Computed values

Ru$_{2}$YGeC (space group No. 63), neutral point defect $\mathrm{Ru_{Ge}}$, 30 atoms per supercell
functional: PBEsol
density of states within about 0.4 eV of the Fermi level: 0.504 states/eV per atom

Nb$_{14}$TaSb (space group No. 123), neutral point defect $\mathrm{V_{Nb}}$ (site 5 of 5), 32 atoms per supercell
functional: HSEsol
density of states within about 0.4 eV of the Fermi level: 0.876 states/eV per atom

Al$_{2}$Cu$_{2}$NbTa (space group No. 38), neutral point defect $\mathrm{V_{Nb}}$, 36 atoms per supercell
functional: r2SCAN
remark: doubtful: the average over energy may be far from the value at the Fermi level itself, and can even change the other way
density of states within about 0.4 eV of the Fermi level: 0.542 states/eV per atom

B20 AlPt (space group No. 198), point defect $\mathrm{Ag_{Pt}}$, 1 out of 16
functional: rev-vdW-DF2
density of states within about 0.4 eV of the Fermi level: 0.127 states/eV per atom

α′-InAg$_{3}$, point defect $\mathrm{Hg_{In}}$, 1 out of 8
functional: PBEsol
remark: doubtful
density of states within about 0.4 eV of the Fermi level: 0.306 states/eV per atom

D019 Co$_{3}$W, point defect $\mathrm{Mn_{W}}$, 1 out of 6
functional: SOGGA11
density of states within about 0.4 eV of the Fermi level: 1.093 states/eV per atom
spin polarisation near the Fermi level: 11.27 %
net spin moment of the cell: 2.713 μB
largest spin moment on one atom: 1.315 μB

Sn$_{3}$Sc$_{5}$ (space group No. 193)
functional: BEEF-vdW
density of states within about 0.4 eV of the Fermi level: 0.791 states/eV per atom

AgMgBaGe$_{2}$ (space group No. 119), point defect $\mathrm{Sn_{Ge}}$, 1 out of 10
functional: HSE06
density of states within about 0.4 eV of the Fermi level: 0.242 states/eV per atom

FeBaO$_{3}$ (space group No. 221), point defect $\mathrm{Rb_{Ba}}$, 1 out of 7
functional: SOGGA
density of states within about 0.4 eV of the Fermi level: 0.281 states/eV per atom
spin polarisation near the Fermi level: -17.60 %
net spin moment of the cell: 24.57 μB
largest spin moment on one atom: 2.842 μB

Co2HfSi2 (space group I4/mmm), Bi substituting for Si, 1 in 10
functional: r2SCAN+SOC
density of states within about 0.4 eV of the Fermi level: 0.547 states/eV per atom

IrMo$_{3}$ (space group No. 223), point defect $\mathrm{Hf_{Mo}}$, 16.7% Hf substitution
functional: PBEsol
density of states within about 0.4 eV of the Fermi level: 0.994 states/eV per atom

Al$_{2}$Zn$_{9}$Y$_{3}$ (space group No. 12), neutral point defect $\mathrm{V_{Y}}$ (17-fold site), 28 atoms per supercell
functional: WC
density of states within about 0.4 eV of the Fermi level: 0.496 states/eV per atom

Al$_{6}$AgCa (space group No. 123)
functional: HSE06
density of states within about 0.4 eV of the Fermi level: 0.210 states/eV per atom

InPdHf (space group No. 157), point defect $\mathrm{Sn_{In}}$, 1 out of 9
functional: r2SCAN+SOC
density of states within about 0.4 eV of the Fermi level: 0.447 states/eV per atom

Ga5N3P2 (space group R3m), neutral P-on-Ga antisite (site 3 of 5), 30-atom cell
functional: HSE06
density of states within about 0.4 eV of the Fermi level: 0.019 states/eV per atom

inverse spinel nickel cobaltite (space group No. 74)
functional: PBEsol
remark: doubtful
density of states within about 0.4 eV of the Fermi level: 0.494 states/eV per atom
spin polarisation near the Fermi level: -63.68 %
largest spin moment on one atom: 2.222 μB

monoclinic tungsten diphosphide, point defect $\mathrm{N_{P}}$ (6-fold site), 1 out of 24
functional: vdW-DF
density of states within about 0.4 eV of the Fermi level: 0.344 states/eV per atom

Cu$_{2}$Ni$_{3}$Y (space group No. 191)
functional: MS0
density of states within about 0.4 eV of the Fermi level: 0.799 states/eV per atom

Pt$_{5}$S$_{2}$Se$_{3}$Te$_{5}$ (space group No. 156), neutral point defect $\mathrm{V_{Se}}$ (site 2 of 3), 60 atoms per supercell
functional: r2SCAN+D3(BJ)
density of states within about 0.4 eV of the Fermi level: 0.302 states/eV per atom

In$_{8}$N$_{5}$As$_{3}$ (space group No. 156), neutral point defect $\mathrm{V_{N}}$ (site 1 of 5), 48 atoms per supercell
functional: HSE12
density of states within about 0.4 eV of the Fermi level: 0.106 states/eV per atom

FeGe$_{2}$ (iron digermanide) (space group No. 140), point defect $\mathrm{Re_{Ge}}$, 1 out of 16
functional: r2SCAN
density of states within about 0.4 eV of the Fermi level: 0.430 states/eV per atom
spin polarisation near the Fermi level: -1.76 %
net spin moment of the cell: 14.62 μB
largest spin moment on one atom: 2.044 μB

Sn$_{8}$AgCuPd$_{4}$ (space group No. 12)
functional: BLYP
density of states within about 0.4 eV of the Fermi level: 0.384 states/eV per atom

Pb$_{3}$La$_{5}$Sb (space group No. 193), neutral point defect $\mathrm{V_{Sb}}$, 36 atoms per supercell
functional: HSE06
density of states within about 0.4 eV of the Fermi level: 0.604 states/eV per atom

Rh$_{8}$Ir (space group No. 139), neutral point defect $\mathrm{O_{i}}$, 27 atoms per supercell
functional: TM
density of states within about 0.4 eV of the Fermi level: 1.262 states/eV per atom